Calculated properties

bare TiN(100) versus amorphous SiO2 with 4.1 OH per nm², initial uptake of (1-ethyl-1,4-cyclohexadiene)(ethylbenzene)ruthenium after the inhibitor aniline (100 Pa; a layer with a one-molecule gap in each cell wherever it stays), precursor at 10 Pa / transition-state theory on r2SCAN+rVV10 (no better than guessing on published processes) (remark: this method missed its lab check on sticking probabilities; first steps on ideal surfaces, not a film's selectivity; one patch of a glass that a learned potential made; the limits are for a further step that takes 1 s or no time; the reference surface relaxed to a lower form; the slab has a lower form; this approach missed its lab check on selectivity; uptake on SiO2 is rough; uptake on TiN(100) is rough) / lower limit of log10 of the uptake rate on TiN(100) over that on SiO2 at 150 °C -23.6 / lower limit of log10 of the uptake rate on TiN(100) over that on SiO2 at 250 °C -19.9 / lower limit of log10 of the uptake rate on TiN(100) over that on SiO2 at 350 °C -16.8 / upper limit of lg(R_TiN(100)/R_SiO2) at T = 150 °C -19.3 / upper limit of lg(R_TiN(100)/R_SiO2) at T = 250 °C -12.7 / upper limit of lg(R_TiN(100)/R_SiO2) at T = 350 °C -9.2